{"compound": "GeSi3C3Sn", "space_group": "Pm", "method": "PET-MAD-S 1.6 (machine-learned potential)", "lowest ω_opt(Γ) (< 0 if imaginary) [1/cm]": 107.2}
{"compound": "ordered In0.5Al0.5As", "space_group": "P4/mmm", "method": "PET-OMat-S (machine-learned potential)", "Hill-averaged shear modulus GH [GPa]": 29.20, "E_Hill [GPa]": 76.92, "second-order elastic constant C11 [GPa]": 106.5, "second-order elastic constant C12 [GPa]": 69.15, "second-order elastic constant C13 [GPa]": 34.10, "second-order elastic constant C33 [GPa]": 142.5}
{"compound": "TiZrHfPb3O9", "space_group": "P3m1", "system": "-1% biaxial strain in the (0001) plane", "method": "PET-MAD-S 1.6 (machine-learned potential)", "volume per atom [Å³/atom]": 13.6}
{"compound": "K2Sb2ZrS6", "space_group": "P-3", "method": "MACE-MPA-0 (machine-learned potential)", "compression modulus [GPa]": 28}
{"compound": "C15 LaMg2", "method": "PBEsol", "ΔEf [eV/atom]": -0.11}
{"compound": "ordered Hf0.5Zr0.5Cl4", "space_group": "P2", "system": "+2.25% shear strain between [100] and [010]", "method": "LDA", "calculated E_gap [eV]": 3.40}
{"compound": "ZnWO4 (zinc tungstate)", "space_group": "C2/c", "method": "PET-OMat-S (machine-learned potential)", "remark": "doubtful: it includes the strain energy of another functional's geometry", "relative energy vs. the P2/c polymorph [meV atom⁻¹]": 55.81}
{"compound": "Ag2CuAl2", "space_group": "Immm", "system": "+1% biaxial strain in the (001) plane", "method": "PBE", "DOS near EF (about ±0.2 eV) [states/eV per atom]": 0.298, "strain energy [meV atom⁻¹]": 1.623, "avg. in-plane stress (+ = tension) [GPa]": 1.635}
{"compound": "Nb2WCN2", "space_group": "P3m1", "system": "-1.6% uniaxial strain along [0001]", "method": "PBE", "average transverse strain [%]": 0.296}
{"compound": "InGaSe2", "space_group": "P-6m2", "system": "+0.8% biaxial strain in the (0001) plane", "method": "r2SCAN+D3(BJ)", "strain perpendicular to the (0001) plane [%]": -0.423}
{"compound": "AlGa2P3", "space_group": "P3m1", "system": "+2% uniaxial strain along [0001]", "method": "PET-OMAD-S (machine-learned potential)", "volume per atom [Å³/atom]": 20.5}
{"compound": "BN (boron nitride)", "system": "ultrathin sheet", "method": "HSE06@PBE", "VBM depth below vacuum [eV]": 6.63}